{"compound": "Sr6SnGeO2", "space_group": "Fm-3m", "method": "DFT-LDA", "remark": "doubtful: the cell and its end members may not have kept one structure", "enthalpy of mixing ΔH_mix from the Pm-3m end members Sr₃SnO and Sr₃GeO [meV per atom]": 3.285}